DFT results

Task: estimate the DFT-r2SCAN result for InZnZr$_{6}$ (Pm$\bar{3}$, No. 200).
Answer: ε″ (interband, 3 eV) 9.7 and ε″ (interband, 5 eV) 6.2

Task: estimate the DFT-r2SCAN result for Ag$_{2}$Y$_{2}$Si$_{3}$ (Cmcm, No. 63).
Answer: ε″ (interband, 0.5 eV) 27, ε″ (interband, 0.75 eV) 29, ε″ (interband, 1 eV) 23, ε″ (interband, 1.25 eV) 19, ε″ (interband, 1.5 eV) 21 and ε″ (interband, 2 eV) 22

Q: What does DFT-r2SCAN give for HfSb (P2$_{1}$3, No. 198)?
A: The ε″ (interband, 3 eV) is 16 and the ε″ (interband, 5 eV) is 14.

Q: What does DFT-r2SCAN give for AgCuPd$_{2}$Mg$_{4}$ (R$\bar{3}$m, No. 166)?
A: The ε″ (interband, 0.5 eV) is 37, the ε″ (interband, 0.75 eV) is 26, the ε″ (interband, 1 eV) is 8.8, the ε″ (interband, 1.25 eV) is 4.3, the ε″ (interband, 1.5 eV) is 2.4 and the ε″ (interband, 2 eV) is 3.3.

Task: estimate the DFT-r2SCAN result for In$_{3}$Sr$_{2}$ (Fdd2, No. 43).
Answer: ε″ (interband, 0.5 eV) 59, ε″ (interband, 0.75 eV) 39, ε″ (interband, 1 eV) 35, ε″ (interband, 1.25 eV) 37, ε″ (interband, 1.5 eV) 29 and ε″ (interband, 2 eV) 18

Q: What does DFT-r2SCAN give for Ca2LaAg2 (P4/mbm)?
A: The ε″ (interband, 3 eV) is 4.8 and the ε″ (interband, 5 eV) is 3.7.

Q: What does DFT-r2SCAN give for CuPd$_{14}$Mo (P4/mmm, No. 123)?
A: The ε″ (interband, 3 eV) is 13 and the ε″ (interband, 5 eV) is 5.2.

Q: What does r2SCAN+rVV10 give for In$_{2}$ScYTe$_{4}$ (P2/m, No. 10)?
A: The ε″ (interband, 3 eV) is 15 and the ε″ (interband, 5 eV) is 9.0.

Task: estimate the DFT-r2SCAN result for GaIrCoZr (F$\bar{4}$3m, No. 216).
Answer: ε″ (interband, 0.5 eV) 36, ε″ (interband, 0.75 eV) 31, ε″ (interband, 1 eV) 15, ε″ (interband, 1.25 eV) 10, ε″ (interband, 1.5 eV) 14 and ε″ (interband, 2 eV) 12

Q: What does DFT-r2SCAN give for AuIr$_{2}$Mg$_{2}$Sc$_{5}$ (P4/mbm, No. 127)?
A: The ε″ (interband, 0.5 eV) is 58, the ε″ (interband, 0.75 eV) is 45, the ε″ (interband, 1 eV) is 38, the ε″ (interband, 1.25 eV) is 30, the ε″ (interband, 1.5 eV) is 28 and the ε″ (interband, 2 eV) is 16.

Task: estimate the DFT-r2SCAN result for Zn$_{2}$Au$_{3}$Cu$_{2}$ (C2/m, No. 12).
Answer: ε″ (interband, 0.5 eV) 63, ε″ (interband, 0.75 eV) 44, ε″ (interband, 1 eV) 31, ε″ (interband, 1.25 eV) 20, ε″ (interband, 1.5 eV) 15 and ε″ (interband, 2 eV) 8.4

Q: What does DFT-r2SCAN give for Rh$_{2}$Ca$_{3}$ (R$\bar{3}$, No. 148)?
A: The ε″ (interband, 0.5 eV) is 47, the ε″ (interband, 0.75 eV) is 32, the ε″ (interband, 1 eV) is 31, the ε″ (interband, 1.25 eV) is 24, the ε″ (interband, 1.5 eV) is 20 and the ε″ (interband, 2 eV) is 13.

Task: estimate the DFT-r2SCAN result for CuHfSiP (P4/nmm, No. 129).
Answer: ε″ (interband, 0.5 eV) 29, ε″ (interband, 0.75 eV) 32, ε″ (interband, 1 eV) 26, ε″ (interband, 1.25 eV) 20, ε″ (interband, 1.5 eV) 19 and ε″ (interband, 2 eV) 17

Q: What does DFT-r2SCAN give for hexagonal trinickel nitride?
A: The ε″ (interband, 0.5 eV) is 59, the ε″ (interband, 0.75 eV) is 40, the ε″ (interband, 1 eV) is 30, the ε″ (interband, 1.25 eV) is 33, the ε″ (interband, 1.5 eV) is 25 and the ε″ (interband, 2 eV) is 21.

Task: estimate the DFT-r2SCAN result for Co$_{2}$ZrHf (P4/mmm, No. 123).
Answer: ε″ (interband, 3 eV) 19 and ε″ (interband, 5 eV) 13

Q: What does DFT-r2SCAN give for Cu$_{3}$Ni$_{2}$Ti$_{3}$ (P$\bar{6}$2m, No. 189)?
A: The ε″ (interband, 0.5 eV) is 58, the ε″ (interband, 0.75 eV) is 49, the ε″ (interband, 1 eV) is 52, the ε″ (interband, 1.25 eV) is 32, the ε″ (interband, 1.5 eV) is 31 and the ε″ (interband, 2 eV) is 22.

Task: estimate the DFT-r2SCAN result for HfGeSi (Cmcm, No. 63).
Answer: ε″ (interband, 0.5 eV) 23, ε″ (interband, 0.75 eV) 27, ε″ (interband, 1 eV) 29, ε″ (interband, 1.25 eV) 25, ε″ (interband, 1.5 eV) 22 and ε″ (interband, 2 eV) 23

Q: What does DFT-r2SCAN give for Sn$_{2}$Ta$_{2}$ZrHf (I4mm, No. 107)?
A: The ε″ (interband, 3 eV) is 14 and the ε″ (interband, 5 eV) is 11.

Task: estimate the DFT-r2SCAN result for Ga$_{3}$Zn$_{2}$La$_{3}$ (Cmcm, No. 63).
Answer: ε″ (interband, 0.5 eV) 57, ε″ (interband, 0.75 eV) 44, ε″ (interband, 1 eV) 35, ε″ (interband, 1.25 eV) 33, ε″ (interband, 1.5 eV) 29 and ε″ (interband, 2 eV) 26

Task: estimate the DFT-r2SCAN result for Ni$_{2}$ZrSc$_{2}$ (P4/mbm, No. 127).
Answer: ε″ (interband, 3 eV) 15 and ε″ (interband, 5 eV) 6.7

Task: estimate the DFT-r2SCAN result for NbCoGa (P63/mmc).
Answer: ε″ (interband, 0.5 eV) 61, ε″ (interband, 0.75 eV) 42, ε″ (interband, 1 eV) 36, ε″ (interband, 1.25 eV) 34, ε″ (interband, 1.5 eV) 31 and ε″ (interband, 2 eV) 27

Q: What does DFT-r2SCAN give for SnIn$_{4}$CuS$_{8}$ (R3m, No. 160)?
A: The ε″ (interband, 3 eV) is 4.1 and the ε″ (interband, 5 eV) is 9.6.

Task: estimate the DFT-r2SCAN result for Pt$_{7}$HfGe$_{2}$ (I4/mmm, No. 139).
Answer: ε″ (interband, 0.5 eV) 28, ε″ (interband, 0.75 eV) 26, ε″ (interband, 1 eV) 23, ε″ (interband, 1.25 eV) 19, ε″ (interband, 1.5 eV) 23 and ε″ (interband, 2 eV) 32

Task: estimate the r2SCAN+rVV10 result for AgPrSb$_{2}$ (P4/nmm, No. 129).
Answer: ε″ (interband, 0.5 eV) 21, ε″ (interband, 0.75 eV) 17, ε″ (interband, 1 eV) 14, ε″ (interband, 1.25 eV) 14, ε″ (interband, 1.5 eV) 17 and ε″ (interband, 2 eV) 15